Computed values

Sr3ZrTi2O9 (P-3m1)
functional: DFT-LDA
mean electron mass: 0.55 electron masses